r²SCAN predicts that Cu3Au-type TiPt3 has a K_0 of 260 GPa.